DFT results

crystal, symmetry, functional, remark, formation energy from the elements [eV per atom]
MgCdZnTe2Se, "C2, no. 5", HSE06 hybrid DFT, -, -0.81
V2AlO, P63/mmc, SCAN, doubtful: it includes the strain energy of another functional's geometry, -1.18
Al2In2PAs3, "C2/m, no. 12", PET-OMat-S (machine-learned potential), -, -0.10
BaAg2MoS4, "I222, no. 23", BEEF-vdW, not the ground state, -0.78